Simulation summary

| formula | symmetry | system | method | remark | result | experiment |
|---|---|---|---|---|---|---|
| ordered CuTlSe1.5S0.5 | C2, no. 5 | external pressure of 4 GPa | B1WC | doubtful: the k-mesh, or the interpolation on it, may be too coarse | computed Eg 0.4 eV | - |
| As1 Be1 Ge1 P1 | I2_12_12_1, no. 24 | - | optPBE-vdW | - | atomic volume 19 Å^3/atom | - |
| Mg6SnO8 | Fm-3m | - | PBEsol+D3(BJ) | doubtful | hole effective mass (harmonic mean over directions) 1.492 m0 | - |
| Ge2 S3 | R-3, no. 148 | uniaxially strained by -1% along [0001] | GAM | - | computed Eg^dir 0.637 eV | - |
| Ca1 Cd3 Mg2 | P4/mmm, no. 123 | - | r2SCAN | - | near-Fermi-level density of states (DOS, window half-width ≈ 0.2 eV) 0.336 states/eV per atom | - |
| Hf2 Ni1 Ru1 | P4/mmm, no. 123 | in the Hf2RuRh lattice | LDA | - | near-Fermi-level density of states (DOS, window half-width ≈ 0.2 eV) 0.703 states/eV per atom; average vF 3.925 10⁵ m/s | - |
| Mg1 N1 Y3 | Pm-3m, no. 221 | - | LDA | - | atomic volume 22 Å^3/atom | - |
| Nb4 Pt1 | Fmmm, no. 69 | - | r2SCAN | - | near-Fermi-level density of states (DOS, window half-width ≈ 0.4 eV) 0.988 states/eV per atom; frequency of the highest optical mode at Γ in the computed cell 237.8 cm⁻¹ | - |
| aluminum antimonide (AlSb) | - | under biaxial strain of +1.5% in the (110) plane | DD-PBE0 | - | computed Eg^dir 1.699 eV | unstrained AlSb (zincblende, F-43m): smallest direct gap 2.3 eV (0 K, at zone centre) |
| Mg2ZnO3 | I4/mmm | at 16 GPa | HSE06 | - | computed Eg^dir 5.944 eV | - |
| HfNb2Mo3 | P4/mmm | - | r2SCAN | - | phonon-limited basal-plane resistivity at 300 K 11.96 micro-ohm cm; phonon-limited electrical resistivity ρc at 300 K 18.84 micro-ohm cm; electron-phonon coupling parameter 0.618; conduction-electron mean free path at 300 K 5.710 nm | - |
| Bi3 In4 S12 Sb1 | Pm, no. 6 | - | r2SCAN | - | atomic volume 25 Å^3/atom | - |